Calculated properties

When BaCaAg2Te2F2 (P4mm) (at 3 GPa) is calculated with GLLB-SC, the theoretical band gap is 2.81 eV.
When magnesium carbodiimide (R-3m) is calculated with DD-RSH-CAM, the theoretical band gap is 6.75 eV.
When TaNbMoRh (F-43m) is calculated with mBEEF, the theoretical band gap is 0.00 eV.
We ran r2SCANh on TiSnPt2S7Te (Cm) and found that its theoretical band gap is 0.92 eV.